| formula | symmetry | case | functional | remark | result |
|---|---|---|---|---|---|
| alpha-As₂Te₃ | C2/m | sulfur substituting for tellurium (S_Te), 4i Wyckoff site, 3 As neighbours, mean distance 2.82 Å | r²SCAN+rVV10 | this charge state isn't settled | Bader charge of the S atom (defect charge 0) -0.63 e; Bader charge of the S atom (defect charge -2) -0.69 e |
| wurtzite AlN | - | sulfur substituting for nitrogen (S_N) | r2SCAN meta-GGA | - | Bader charge of the S atom (defect charge +1) -1.74 e |
| alpha-SnO | P4/nmm | sulfur substituting for oxygen (S_O) | r²SCAN+rVV10 | - | Bader charge of the S atom (defect charge 0) -1.01 e |
| 2H-MoSe₂ | - | sulfur substituting for selenium (S_Se) | r²SCAN+rVV10 | - | Bader charge of the S atom (defect charge 0) -0.73 e |
| B₄C | Cm | sulfur substituting for carbon (S_C), lattice site of multiplicity 2 and Wyckoff letter a, bonded to 6 B, bond lengths averaging 1.74 Å | r2SCAN meta-GGA | - | Bader charge of the S atom (defect charge +2) -1.33 e; Bader charge of the S atom (defect charge 0) -1.47 e; Bader charge of the S atom (defect charge -1) -1.44 e; Bader charge of the S atom (defect charge -2) -1.54 e |